DFT results

* Zn2Si2As3P (C2): r2SCAN meta-GGA formation energy per atom -0.31 eV per atom